Calculated properties

NbWSe₄ (Cm) by r²SCAN+rVV10 -> density of states within about 0.2 eV of the Fermi energy 0.445 states/eV per atom
Ca₃CoO (Pm3̄m) by DFT (PBEsol) (remark: without LO-TO splitting) -> highest phonon wavenumber at q = 0 (without LO–TO splitting) 328 cm⁻¹
CBrN (Pmmn), at 1.5 GPa by r²SCAN+D3(BJ) -> minimum optical phonon frequency ω_min at the Γ point (imaginary modes negative) 68.42 cm⁻¹
C4H5NO4S (P-1) by DFT-LDA -> hole eff. mass (directional harmonic avg.) 4.256 m₀
Nb₂MoO₈ (Cmm2), +1% biaxial strain in the (001) plane by hybrid DFT (HSE06) -> d_max from O to its first coordination shell 2.231 Å, ε⊥ (normal to the (001) plane) -0.464 %
IrAlO₄ (Cmmm) by HSEsol (remark: doubtful: it includes the strain energy of another functional's geometry) -> ΔE vs. I41md order 63.63 meV atom⁻¹
CrPt₆Cu (P4/mmm), P4/mmm order with 33% unlike pairs by BEEF-vdW -> density of states within about 0.4 eV of the Fermi energy 1.031 states/eV per atom, spin polarization around the Fermi energy 25.53 %, largest single-site spin moment (m_max) 2.289 μ_B
SrGe₃Te₄ (Pm), on the lattice of BaGe3Te4 by r²SCAN-L -> median energy of optical transitions 2.722 eV